- the reaction CoCp(CO)2* → CoCp(CO)* + CO* on Si-terminated CoSi2(111) precovered with 16.1 Si per nm², 1.49 nm² cell: rev-vdW-DF2 TS Co···C distance (bond cleavage) 3.71 Å, ν‡ (magnitude of the imaginary frequency, fixed slab) 15 1/cm, net Bader charge of the adsorbate at the transition state -0.63 e, change in forward activation energy on including zero-point energy -0.04 eV
- Co(CH<sub>2</sub>CHCH<sub>2</sub>)(CO)<sub>3</sub>* → Co(CO)<sub>3</sub>* + CH<sub>2</sub>CHCH<sub>2</sub>* on Co/Si-terminated CoSi(100) with 14.1 Si/nm² preadsorbed, 1.56 nm² cell: rev-vdW-DF2 (remark: the barrier may be far too high, as the path may not begin at the reactant's lowest pose; the surface itself rearranges; DFT didn't follow the whole path) TS Co···C distance (bond cleavage) 2.11 Å, ν‡ (magnitude of the imaginary frequency, fixed slab) 86 1/cm, net Bader charge of the adsorbate at the transition state -0.03 e, change in forward activation energy on including zero-point energy -0.05 eV